Simulation summary

| formula | symmetry | case | theory | remark | result | expt. |
|---|---|---|---|---|---|---|
| MgHgGe2P4 | I-4 | +1.2% uniaxial strain along [001] | WC | - | hole effective mass (harmonic mean over directions) 0.258 m₀ | - |
| tetragonal CdPb4Se5 | I4/mmm, No. 139 | (110)-plane biaxial strain: +2%, cell clamped out of plane | r2SCAN | - | hole effective mass (harmonic mean over directions) 0.237 m₀; E_strained − E_unstrained 7.922 meV atom⁻¹; mean in-plane normal stress in the tension-positive convention 2.016 GPa | - |
| Ca2HfS4 | Pbam | - | GLLB-SC | - | hole effective mass (harmonic mean over directions) 0.797 m₀ | - |
| rhombohedral Ge6HfSe8 | R-3, No. 148 | - | TASK | - | hole effective mass (harmonic mean over directions) 1.979 m₀ | - |
| AgCNS | C2/c | - | PBEsol | doubtful: it relaxed to a cell whose proportions differ from the given one's by over 8% | hole effective mass (harmonic mean over directions) 1.055 m₀ | - |
| titanium dioxide(B) | C2/m, No. 12 | - | r2SCAN | doubtful | hole effective mass (harmonic mean over directions) 3.807 m₀ | TiO2 (anatase, I41/amd): hole mass = 0.8 m_e |
| trigonal WMo2Se4Te2 | P3m1, No. 156 | +3.6% strain along [11-20], no Poisson relaxation | r2SCAN+D3(BJ) | doubtful | hole effective mass (harmonic mean over directions) 0.879 m₀ | - |
| orthorhombic SnCl3Br | Pmn21, No. 31 | 2 GPa | LDA | - | hole effective mass (harmonic mean over directions) 1.548 m₀ | - |
| triclinic GeC2N2Se2 | P-1, No. 2 | - | mBJ | - | hole effective mass (harmonic mean over directions) 0.896 m₀ | - |
| Pb2Sn2HgS5 | Cm | +1% biaxial strain in the (001) plane | PBEsol | - | hole effective mass (harmonic mean over directions) 0.241 m₀; E_strained − E_unstrained 0.922 meV atom⁻¹; mean in-plane normal stress in the tension-positive convention 0.636 GPa | - |
| rhombohedral OsTlBr6 | R-3m, No. 166 | uniaxial [11-20] strain of -1.5% | r2SCAN | - | hole effective mass (harmonic mean over directions) 1.392 m₀; highest spin moment of any atom 1.987 μB | - |
| GaAl4As5 | I-4m2 | - | SCAN | - | hole effective mass (harmonic mean over directions) 0.232 m₀ | - |
| monoclinic Cd3Zn4SSe6 | Cm, No. 8 | +1.5% strain along [010], no Poisson relaxation | r2SCAN | - | hole effective mass (harmonic mean over directions) 0.312 m₀; E_strained − E_unstrained 1.367 meV atom⁻¹; stress along the uniaxial loading direction (positive for tension) 1.370 GPa | - |
| rhombohedral La6UO12 | R-3, No. 148 | - | PBEsol+U+D3(BJ)-ATM | - | hole effective mass (harmonic mean over directions) 3.815 m₀ | - |
| trigonal Ga5Al3Se7S | P3m1, No. 156 | under +3% shear between [11-20] and [0001] | r2SCAN+D3(BJ) | - | hole effective mass (harmonic mean over directions) 0.612 m₀; E_strained − E_unstrained 0.596 meV atom⁻¹; shearing stress 0.267 GPa | - |
| orthorhombic Au2CdGeS4 | Pmn21, No. 31 | -1.6% (100) biaxial strain | PBEsol | doubtful | hole effective mass (harmonic mean over directions) 0.704 m₀ | - |
| tetragonal silver thioarsenate (Ag3AsS4) | I-42m, No. 121 | - | TASK | doubtful | hole effective mass (harmonic mean over directions) 0.930 m₀ | - |
| stibnite antimony trisulfide | Pnma, No. 62 | +1.5% strain along [001], no Poisson relaxation | rev-vdW-DF2 | - | hole effective mass (harmonic mean over directions) 0.795 m₀; E_strained − E_unstrained 0.848 meV atom⁻¹; stress along the uniaxial loading direction (positive for tension) 0.776 GPa | - |
| double perovskite tricalcium tungstate | - | (100)-plane biaxial strain: +1.5%, cell clamped out of plane | r2SCAN | doubtful | hole effective mass (harmonic mean over directions) 4.268 m₀ | - |
| rhombohedral RbSbTe2 | R3m, No. 160 | - | rMGGAC | - | hole effective mass (harmonic mean over directions) 0.933 m₀ | - |
| cubic RbVN2 | Fd-3m, No. 227 | in the CsVN2 lattice | PBEsol | doubtful | hole effective mass (harmonic mean over directions) 0.254 m₀ | - |
| tetragonal BaCuSeF | P4/nmm, No. 129 | in the SrCuSeF lattice | r2SCAN | doubtful | hole effective mass (harmonic mean over directions) 0.700 m₀ | - |
| triclinic C3H5NTe2 | P-1, No. 2 | 2 GPa | r2SCAN+D3(BJ) | - | hole effective mass (harmonic mean over directions) 1.262 m₀ | - |
| tetragonal scheelite bismuth vanadate | - | +1.6% (001) biaxial strain | TASK | - | hole effective mass (harmonic mean over directions) 1.181 m₀ | - |